Computed values

## Ni2AgCuIn8 in P422, Au substituting for Ni (site 2 of 2), 1 in 4
r2SCAN+rVV10 results
substitution energy E_sub: -0.09 eV

## Ba2SrCa in R3m, (11-20) surface, 4.2 Å film
SevenNet-l3i5 (machine-learned potential) results
remark: doubtful: the cells may differ in a second way, such as a distortion that only some of them made, so their differences needn't come from the stated change
surface energy σ: 0.19 J/m^2

## AgPd23Cu8B4 in P4mm
PBEsol results
DOS within ~0.4 eV of E_F: 0.588 states/eV per atom

## TaRuAu in I4mm, (110) surface, 11.7 Å film
HSEsol results
computed bandgap energy: 0.00 eV

## Au2AgIn2 in Pmmn
HSE06 results
remark: doubtful: it includes the strain energy of another functional's geometry
heat of formation: -0.17 eV atom⁻¹

## Ca₂N₂Rh₂SiSn in P2₁/m
r2SCAN results
ρ: 5.477 g/cm3
mean distance to the closest neighbouring atom: 2.085 Å
lattice constant a: 8.307 Å
lattice constant b: 3.852 Å
lattice parameter c: 8.732 Å
cell angle beta (conventional cell): 90.35 deg

## CsRbTeF6 in P3, neutral Li interstitial, 27-atom cell, from the pure elements
r2SCAN results
E_f: -1.07 eV

## Ru2B3 in P63/mmc, Bi substituting for Ru, 1 in 16
SOGGA11 results
DOS within ~0.4 eV of E_F: 0.298 states/eV per atom